Calculated properties

Compound	Symmetry	Case	Theory	Result
TaRh	P4/mmm	-	MS2	volume per atom 15 A^3/atom
ordered Sc0.5In0.5N	R-3m, no. 166	under biaxial strain of +1.5% in the (0001) plane	vdW-DF-cx	calculated minimum direct band gap 1.512 eV
Cs2KRhF6	Fm-3m, no. 225	-	DFT (PBEsol)	formation enthalpy -2.4 eV/atom
Ba2PtH4	I4/mmm, no. 139	-	hybrid DFT (HSE06)	calculated energy gap 2.4 eV